Computed values

Calculations on SiCl$_{4}$ adsorbate on Mo$_{5}$Si$_{3}$(110), Si-terminated with rev-vdW-DF2 yield a d(Cl–Si) in the adsorbate of 2.04 angstrom.
Calculations on Si2Cl6 adsorbed on Si-terminated tetragonal MoSi2(112) with rev-vdW-DF2 yield a d(Cl–Si) in the adsorbate of 2.05 angstrom and a Si–Si bond distance in the adsorbate of 2.36 angstrom.
Calculations on SiClI3 adsorbed on Si-terminated PtSi(011) (axes b < a < c) with rev-vdW-DF2 (remark: a pose with a barely broken bond is lower; some starts fell apart, so it may be short-lived) yield a d(Cl–Si) in the adsorbate of 2.06 angstrom and a longest intra-adsorbate Si-I bond length of 2.47 angstrom.
Calculations on Si$_{2}$Cl$_{6}$ adsorbate on NiSi$_{2}$(111), Si-terminated with rev-vdW-DF2 yield a d(Cl–Si) in the adsorbate of 2.05 angstrom and a Si–Si bond distance in the adsorbate of 2.36 angstrom.
Calculations on SiH$_{2}$Cl$_{2}$ adsorbed on Si-terminated t-WSi$_{2}$(112) with rev-vdW-DF2 yield a d(Cl–Si) in the adsorbate of 2.06 angstrom and a d(Si–H) in the adsorbate of 1.48 angstrom.
Calculations on SiBrCl3 adsorbed on Si-terminated ZrSi2(021) (axes c < a < b) with rev-vdW-DF2 yield a d(Cl–Si) in the adsorbate of 2.04 angstrom and a d(Si–Br) in the adsorbate of 2.21 angstrom.
With rev-vdW-DF2, we obtain for SiH2Cl2 adsorbed on Si-terminated CoSi2(111) a d(Cl–Si) in the adsorbate of 2.06 angstrom and a d(Si–H) in the adsorbate of 1.48 angstrom.
Calculations on SiHCl3 adsorbed on Si-terminated C54-TiSi2(111) with rev-vdW-DF2 (remark: an adsorbed state has a lower form, perhaps behind a barrier; a pose with a barely broken bond is lower; some starts fell apart, so it may be short-lived) yield a d(Cl–Si) in the adsorbate of 2.05 angstrom and a d(Si–H) in the adsorbate of 1.48 angstrom.